First-principles data

compound; space group; system; functional; remark; result
Sr single atom on pristine GaS monolayer, free-standing; -; -; rev-vdW-DF2 on r2SCAN+rVV10 geometries; not checked against measurements; activation energy for penetration of the sheet from its lowest-energy site 3.32 eV
alpha-quartz silica; P3_221, trigonal; N_O-Cu_i associate, charge -1, spin 1/2, about C1 symmetry, nucleus: Cu with 1 N at 1.90 Å, 1 Si at 2.31 Å and 1 O at 2.36 Å, part of the defect and with the most spin; DFT-HSE06; this charge is never the stable one; "site spin magnetisation (Voronoi-cell integration) 0.304 electrons; atomic s spin population ρ_s (PAW sphere) 0.091 electrons; p-orbital spin population in the atom's PAW sphere 0.035 electrons; d contribution to the site's PAW-sphere spin magnetisation -0.015 electrons"
Nb/1H-NbS2 monolayer with one upper-face S monovacancy (one Nb atom, no substrate); -; at the transition state for passing through; rev-vdW-DF2; -; E_def of the sheet 4.22 eV
monoclinic HfO2; P21/c; Zr on Hf's site next to interstitial H, charge -1, atom: Hf with 1 H at 2.00 Å and 7 O at 2.05 to 2.30 Å, 2.0 Å from the defect; PBEsol ΔSCF on r2SCAN geometries; "such values missed their lab check, which had only other elements; the frozen core may make Hf's shifts 10 to 20% too large"; Hf 4f BE shift vs. pristine crystal -0.51 eV
CoSi2(111) without adsorbates, its outer trilayer consisting of one Co plane between two Si planes; -; "W atom (in Cl2W; bonded to 2 Cl, and to 4 Si and 3 Co of the surface) of reacted WCl5 (split into Cl2W (on Co and Si), 2 × Cl (on Si) and Cl (on Co and Si)), coverage 0.91 per nm²"; PBEsol ΔSCF on r2SCAN+rVV10 geometries; "not checked against measurements; other products may be lower; less sure for a transition metal in a compound"; W 4f7/2 chemical shift from tungsten bonded to 6 F in the free WF6 molecule, vacuum-referenced by adding the adsorbate-free surface's work function -8.60 eV
Hf0.5Zr0.5O2 with the monoclinic P21/c structure and 6.25% cationic substitution by Ge; -; clamped to the polar phase's (001) plane at -1% biaxial strain, in its own lowest orientation, one quasi-random Hf15Zr15Ge2O64 cell; r2SCAN+rVV10; not checked against measurements; "⟨ε^S⟩, static relative permittivity 18.5; static κ normal to the film at fixed strain, long axis out-of-plane, 2-fold axis in-plane 15.6; orientationally averaged ε_∞ 4.75; lowest eigenvalue of the clamped static dielectric tensor 15.4; middle eigenvalue of the static dielectric tensor at fixed strain 19.8; highest principal static relative permittivity at constant strain 20.2"
IGZO (InGaZnO4); P2/m, monoclinic; N_O center, Ga and Zn ordered in rows, charge 0, spin 1/2, on the O site with 2 Ga and 2 Zn at a mean 2.03 Å, about Cs symmetry, nucleus: Ga with 4 O at 1.87 to 2.20 Å and 1 N at 1.92 Å, 1.92 Å from the atom with the most spin, mean of 2 alike; DFT-HSE06; the isotropic part lacks core polarization; "isotropic hyperfine parameter a(⁶⁹Ga) -123 MHz; b(⁶⁹Ga) (axial hf term, A∥ = a + 2b) 1.56 MHz"
Si2N2O; Cmc21; Al on Si's site, in its lowest form at each charge; DFT-HSE06; not checked against measurements; "defect relaxation volume in charge state -1 at E_F = E_VBM 8.4 Å^3; ΔV_rel (q = -1, E_F = E_C) -0.9 Å^3; dΔE_f/dε for (001) in-plane biaxial strain (positive in tension), q = -1, ε_F = 0 at the VBM -133 meV/%; slope of defect formation energy vs. tensile strain, uniaxial stress along [100], charge -1, Fermi level at the valence band edge -68 meV/%"